First-principles data

r2SCAN gives Co$_{3}$NiPt$_{5}$ (Cmcm) a net magnetic moment μ of 1.02 μB/atom. r2SCAN predicts that LiMn$_{3}$N (Pm-3m) has an E$_{form}$ of -0.27 eV atom⁻¹. r2SCAN predicts that CuV6O15 (Fmm2) has an E$_{form}$ of -2.35 eV atom⁻¹. r²SCAN+rVV10 gives LaRuBeZn (Pmma) a shear modulus G of 33 GPa and an elastic modulus of 88 GPa. r2SCAN gives the (101) surface of Fe4Co3Ni (P4/mmm) a surface energy per unit area of 2.63 J m-2. r²SCAN+rVV10 predicts that AgMgCdInTe$_{4}$ (I-4) has a bulk modulus B of 42 GPa. r²SCAN+rVV10 predicts that SrAg$_{2}$F$_{4}$ (P4/nmm) has a bulk modulus B of 81 GPa. r2SCAN predicts that Mo$_{3}$Mn (Fm-3m) has a net magnetic moment μ of 0.46 μB/atom. r2SCAN gives La$_{2}$ZrO$_{5}$ (P2$_{1}$/c) a ρ$_{calc}$ of 6.55 g/cm³, an energy relative to competing phases of 17 meV/atom and an energy of cohesion of 7.22 eV atom⁻¹. r2SCAN predicts that BaTcO$_{3}$ (Pm-3m) has a bulk modulus B of 183 GPa. r2SCAN gives Ru$_{2}$O$_{5}$ (Pnma) an E$_{form}$ of -1.02 eV atom⁻¹. r²SCAN+rVV10 predicts that Li$_{3}$In$_{3}$Sn$_{5}$ (P-43m) has a ρ$_{calc}$ of 5.37 g/cm³, an energy relative to competing phases of 10 meV/atom, an energy of cohesion of 2.95 eV atom⁻¹ and an electronic density of states at the Fermi level N(E$_{F}$) of 0.04 per eV per atom. r²SCAN+rVV10 gives GeSb2Se6 (P-1) a ρ$_{calc}$ of 5.17 g/cm³, an energy relative to competing phases of 42 meV/atom and an energy of cohesion of 3.09 eV atom⁻¹. r2SCAN predicts that Ti$_{4}$Ge$_{2}$N$_{7}$ (R-3m) has a net magnetic moment μ of 0.00 μB/atom. r2SCAN gives RuNb$_{2}$O$_{5}$ (P-1) a ρ$_{calc}$ of 6.14 g/cm³, an energy relative to competing phases of 130 meV/atom, an energy of cohesion of 6.57 eV atom⁻¹ and an electronic density of states at the Fermi level N(E$_{F}$) of 0.13 per eV per atom. r²SCAN+rVV10 gives ScAlNb$_{2}$Te$_{6}$ (Imm2) a calculated VBM–CBM gap of 0.41 eV. r2SCAN gives Ca2NiAg (Pnma) (remark: the magnetic order is undecided) a net magnetic moment μ of 0.06 μB/atom. PBEsol predicts that V$_{3}$Zn$_{3}$C (Fd-3m) has a bulk modulus B of 179 GPa. PET-OMat, harmonic, on a structure that the potential relaxed and DFT didn't predicts that La$_{2}$CoTiS$_{5}$ (Cmc2$_{1}$) has a wavenumber of the lowest-lying q = 0 optical phonon computed with an ML potential (negative for an unstable mode) of 48 cm-1, a highest zone-centre mode wavenumber from an ML force field neglecting LO/TO splitting of 349 cm-1, a lowest cell-doubling zone-boundary phonon frequency (MLIP, imaginary modes shown as negative) of 32 cm-1, a largest imaginary phonon frequency from a machine-learning potential (given as negative, 0 if none) of 0 cm-1, a maximum phonon frequency (machine-learning potential) of 356 cm-1 and a MLIP-predicted mean phonon wavenumber of 195 cm-1. r²SCAN+U gives CoMoF$_{5}$ (I-4) a shear modulus G of 16 GPa and an elastic modulus of 42 GPa. r2SCAN predicts that MgMo$_{2}$O$_{4}$ (I-4m2) has a volume per atom of 10.7 Å³ per atom. r2SCAN predicts that the (211) surface of FeGa (P4/mmm) has an electron work function of 4.49 eV. r²SCAN+rVV10 gives ScGaTe$_{2}$Se (Pnma) a volume per atom of 30.8 Å³ per atom. r²SCAN+U+rVV10 predicts that Fe$_{14}$O$_{21}$·3H$_{2}$O (C2) has a largest atomic magnetic moment of 3.94 Bohr magnetons, a saturation magnetic polarisation J$_{s}$ of 0.00 T and a lowest energy among non-FM spin configurations, referenced to FM of -255.7 meV per magnetic atom. r²SCAN+U predicts that Na$_{4}$Cu$_{2}$Co$_{2}$O$_{5}$ (P4$_{2}$/mnm) has a largest atomic magnetic moment of 2.35 Bohr magnetons, a saturation magnetic polarisation J$_{s}$ of 0.00 T and a lowest energy among non-FM spin configurations, referenced to FM of -46 meV per magnetic atom. r2SCAN predicts that La$_{2}$TiAu$_{4}$O$_{2}$ (P2$_{1}$/m) has a ρ$_{calc}$ of 11.08 g/cm³, an energy relative to competing phases of 59 meV/atom, an energy of cohesion of 5.27 eV atom⁻¹ and an electronic density of states at the Fermi level N(E$_{F}$) of 0.34 per eV per atom. r2SCAN predicts that BeZnP2 (Cmcm) has a bulk modulus B of 86 GPa. r2SCAN predicts that Hf$_{3}$Si$_{8}$ (Pmn2$_{1}$) (no spin) has a ρ$_{calc}$ of 6.24 g/cm³, an energy of cohesion of 5.44 eV atom⁻¹ and an electronic density of states at the Fermi level N(E$_{F}$) of 0.216 per eV per atom. PBEsol+DMFT at 600 K with a fixed double counting, paramagnetic gives Fe$_{6}$Al$_{9}$Ge (P4mm) (double counting: fixed, bands: pbesol, kelvin: 600) a calculated paramagnetic-phase band gap from dynamical mean-field theory of 0.0 eV, a DMFT mass enhancement of 1.42, a linear specific-heat coefficient γ (DMFT, per f.u.) of 27.9 mJ/(mol K²), a maximum persistent local magnetic moment along one axis in the paramagnetic state (DMFT) of 0.31 Bohr magnetons and a maximum DMFT instantaneous local moment √⟨m_z²⟩ of 1.66 Bohr magnetons. r2SCAN gives Y$_{2}$RuO$_{5}$ (C2/c) a ρ$_{calc}$ of 5.05 g/cm³, an energy relative to competing phases of 139 meV/atom and an energy of cohesion of 6.36 eV atom⁻¹. r²SCAN+U gives ZrTiVO$_{6}$ (P2$_{1}$/c) (remark: the magnetic order is undecided) a largest atomic magnetic moment of 0.81 Bohr magnetons. r2SCAN predicts that Ba$_{3}$Sc$_{2}$Ir$_{2}$O$_{12}$ (Pn-3m) has a ρ$_{calc}$ of 6.80 g/cm³, an energy relative to competing phases of 29 meV/atom and an energy of cohesion of 5.68 eV atom⁻¹.